DFT results

When a (110) slab of tetragonal CrAu₄ in I4/m (film 9.2 angstroms in thickness) is calculated with PW91, the net magnetization is 0.80 Bohr magnetons per atom.